First-principles data

r2SCAN+rVV10 gives amorphous Hf37Ta31Al25Zr7 oxide (remark: a learned potential made the glass; this method failed its lab check; its conductivities tend to be low) a κ at 300 K in the Allen-Feldman model of 0.775 W/(m K) and a thermal diffusivity D at T = 300 K of 0.326 mm²/s.